Compound	Method	Remark	Result
free-standing 2H-WSe2 monolayer containing S_Se next to V_Se in the opposite Se sublayer	rev-vdW-DF2	a lower bound, as the guest's own compounds aren't counted; not checked against measurements	formation energy of the neutral defect (W-rich, S from α-S) 0.62 eV; formation energy of the neutral defect (Se-rich, S from α-S) 2.10 eV
substitutional Sn on the W site with an adjacent H adatom in freestanding single-layer 2H-WS2	r2SCAN+rVV10	the same atoms are lower as another defect; a lower bound, as the guest's own compounds aren't counted; not checked against measurements	E_f^0 under W-rich growth, Sn from α-Sn, H from gas-phase H2 5.52 eV; E_f^0 under S-rich growth, Sn from α-Sn, H from gas-phase H2 2.97 eV